Na2BaCuF8 in P-1, #2 was studied in r²SCAN, where its Ba quadrupolar coupling constant CQ (absolute value) equals 55.2 MHz, its highest-frequency Ba NQR line equals 28.2 MHz, its principal EFG component Vzz at the Cu site equals 3.11 ×10²¹ V/m², its copper electric field gradient (EFG) asymmetry parameter equals 0.35, its Cu quadrupolar coupling constant CQ (absolute value) equals 16.5 MHz and its highest-frequency Cu NQR line equals 8.43 MHz.

Within r²SCAN, BaCa2PtO5 in Immm, #71 is found to have a Ca quadrupolar coupling constant CQ (absolute value) of 2.11 MHz and a highest-frequency Ca NQR line of 0.431 MHz.

Within r²SCAN, SrRhZnGe2 in I-4m2, #119 is found to have a Zn quadrupolar coupling constant CQ (absolute value) of 2.09 MHz, a highest-frequency Zn NQR line of 0.626 MHz, a principal EFG component Vzz at the Ge site of 7.64 ×10²¹ V/m², a germanium electric field gradient (EFG) asymmetry parameter of 0.62, a Ge quadrupolar coupling constant CQ (absolute value) of 36.2 MHz and a highest-frequency Ge NQR line of 5.84 MHz.

Within r²SCAN, LiH3F4 in R-3c, #167 is found to have a H quadrupolar coupling constant CQ (absolute value) of 0.134 MHz and a highest-frequency H NQR line of 0.103 MHz.

BaCu2Sb4 in Fddd, #70 was studied in r2SCAN+rVV10, where its Cu quadrupolar coupling constant CQ (absolute value) equals 11.9 MHz, its highest-frequency Cu NQR line equals 5.96 MHz, its principal EFG component Vzz at the Sb site equals -32.0 ×10²¹ V/m², its antimony electric field gradient (EFG) asymmetry parameter equals 0.80, its Sb quadrupolar coupling constant CQ (absolute value) equals 420 MHz and its highest-frequency Sb NQR line equals 115 MHz.

CoRuAlSi in Pmmm, #47 was studied in r²SCAN, where its Ru quadrupolar coupling constant CQ (absolute value) equals 17.0 MHz, its highest-frequency Ru NQR line equals 5.09 MHz, its principal EFG component Vzz at the Al site equals 1.26 ×10²¹ V/m², its aluminum electric field gradient (EFG) asymmetry parameter equals 0.67, its Al quadrupolar coupling constant CQ (absolute value) equals 4.46 MHz and its highest-frequency Al NQR line equals 1.25 MHz.

CaRuIr2Ga4 in R-3m was studied in r²SCAN, where its Ru quadrupolar coupling constant CQ (absolute value) equals 29.2 MHz and its highest-frequency Ru NQR line equals 8.75 MHz.

Cs2MnGaS4 in Fddd, #70 was studied in r2SCAN+rVV10, where its Mn quadrupolar coupling constant CQ (absolute value) equals 15.9 MHz, its highest-frequency Mn NQR line equals 4.74 MHz, its principal EFG component Vzz at the Ga site equals 3.18 ×10²¹ V/m², its gallium electric field gradient (EFG) asymmetry parameter equals 0.34, its Ga quadrupolar coupling constant CQ (absolute value) equals 13.2 MHz and its highest-frequency Ga NQR line equals 6.71 MHz.